First-principles data

Crystal & Space group & Functional & Result \\
\hline
Li1 Rb1 Se4 Y2 & Cmcm, No. 63 & r²SCAN+rVV10 & shortest Li–Se bond length 2.46 Å; shortest Y–Se bond length 2.84 Å; shortest Rb–Se bond length 3.32 Å \\
Ni1 Rh1 W2 & Pmm2, No. 25 & DFT (r2SCAN) & ρ × λ (worst axis) 12.2 ×10⁻¹⁶ Ω m² \\
Ba3NI3 & C2/m & r²SCAN+rVV10 & average Bader volume of Ba 30.8 Å^3; average Bader volume of N 22.3 Å^3; average Bader volume of I 55.3 Å^3 \\
Ag5SiO4 & Pnnm & r²SCAN + SOC & spin splitting of the valence band 0.00 meV; α (VB spin splitting) 0.00 eV Å; magnitude of the conduction-band spin splitting 0.00 meV; linear spin-splitting coefficient of the conduction band 0.00 eV Å \\
Mn3 Sc2 & Cmce, No. 64 & DFT (r2SCAN) & free-carrier plasma frequency 1.71 eV; rms electron group velocity at E$_F$ 1.48 ×10⁵ m/s; ρλ 26.8 ×10⁻¹⁶ Ω m²; lowest Drude plasma frequency 1.46 eV; plasma frequency along the direction where it is highest 2.08 eV; resistivity–mean free path product along the best axis 18.7 ×10⁻¹⁶ Ω m² \\
Y2AgAl & P4/mmm & DFT (r2SCAN) & bare intraband plasma frequency ħω_p 3.78 eV; smallest principal Drude plasma energy ħω_p 3.70 eV; energy of the lowest-lying plasmon 12.31 eV; plasmonic figure of merit −ε′/ε″ at 633 nm 0.17; solar-weighted absorptance of an optically thick sample 44 %; daylight transmission at 10 nm thickness 25 % \\
Mg3 Sc1 Sn4 Sr2 & P$\bar{4}$m2, No. 115 & DFT (r2SCAN) & ρ × λ (worst axis) 207 ×10⁻¹⁶ Ω m² \\
Mg2 Sc1 Zr2 & I4/mmm, No. 139 & DFT (r2SCAN) & DOS at E$_F$ 0.93 per eV per atom \\
Sc2SnSe & Pmmn & DFT (r2SCAN) & DOS at E$_F$ 0.26 per eV per atom \\
O2 Tb1 Te1 Y1 & P2$_1$/m, No. 11 & DFT (r2SCAN) & m$_e$* (13° from [10$\bar{1}$]) 0.44 m_0; electron effective mass along b 0.92 m_0; m$_e$* (21° from [101]) 0.94 m_0 \\
Ca3 Na2 O16 Si6 & P$\bar{1}$, No. 2 & DFT (r2SCAN) & formation energy relative to the convex hull 1 meV per atom; cohesive energy 6.10 eV per atom; ρ 2.74 g/cm^3 \\
Ce1 Mg1 Na2 Se4 & P2/m, No. 10 & r²SCAN+rVV10 & formation energy per atom -1.60 eV per atom \\